{"compound": "trigonal TaSn2S3Se3", "space_group": "P3m1", "system": "at a pressure of 1 GPa", "method": "PBE+D3(BJ)", "ΔV/V0 [%]": -2.656}
{"compound": "hexagonal YAg3Si2", "space_group": "P6/mmm", "method": "PBEsol", "ΔEf [eV per atom]": -0.15}
{"compound": "monoclinic In3Ag5O4", "space_group": "Cm", "method": "MACE-MPA-0 (machine-learned potential)", "remark": "doubtful: it relaxed to a cell whose proportions differ from the given one's by over 8%", "ΔEf [eV per atom]": -0.35}
{"compound": "orthorhombic Cd2MgZnTe4", "space_group": "Ama2", "method": "PBE", "direction-averaged hole mass mh (harmonic mean) [mₑ]": 0.239, "configurational energy (I-4 ordering taken as zero) [meV atom⁻¹]": 7.234}
{"compound": "VFeC", "space_group": "P3m1", "method": "PBEsol", "total magnetic moment per atom [μ_B/atom]": 0.28}
{"compound": "monoclinic LaScTaNbO8", "space_group": "P2", "method": "MS2", "remark": "doubtful: it includes the strain energy of another functional's geometry", "ΔEf [eV per atom]": -3.30}
{"compound": "trigonal PbGe2C", "space_group": "P3m1", "system": "at a pressure of 1 GPa", "method": "rev-vdW-DF2", "mean density of states in a window of roughly ±0.2 eV centred on EF [states/eV per atom]": 0.499}
{"compound": "orthorhombic HfTa3Si4", "space_group": "Pmm2", "method": "PBE", "volume [Å3/atom]": 16.5}
{"compound": "Nb3Pt3SnGeSi2", "space_group": "Pm", "method": "PET-OMat-S (machine-learned potential)", "remark": "doubtful: it relaxed to a cell whose proportions differ from the given one's by over 8%", "Hill shear modulus [GPa]": 47.57, "Young's modulus (Voigt–Reuss–Hill average) [GPa]": 128.2, "isotropic Poisson ratio (VRH)": 0.348, "aggregate compressional wave velocity VP [km s⁻¹]": 4.393, "aggregate shear-wave velocity VS [km s⁻¹]": 2.123, "elastic Debye temperature θD [K]": 273.7}
{"compound": "tetragonal ordered In0.5Al0.5Sb", "space_group": "P-4m2", "method": "r²SCAN", "bulk modulus [GPa]": 49}
{"compound": "CsHgSe", "space_group": "Cmcm", "system": "on the lattice of CsAuSe", "method": "PBEsol", "mean density of states in a window of roughly ±0.2 eV centred on EF [states/eV per atom]": 0.922}
{"compound": "orthorhombic Ba3ZrTi2O9", "space_group": "Pmm2", "method": "GLLB-SC", "CBM effective mass [mₑ]": 1.09}